Simulation summary

According to DFT (r2SCAN), substitutional Os on the Si site in orthorhombic ZrSi2 (zirconium disilicide) (Cmcm) (most stable of the symmetry-inequivalent sites) has a Bader charge on Os of -1.14 e, an Os magnetic moment of 0 μB, a relaxation volume of 2.3 Å³, a nearest Os–Si separation of 2.53 Å and a nearest Os–Zr separation of 2.82 Å.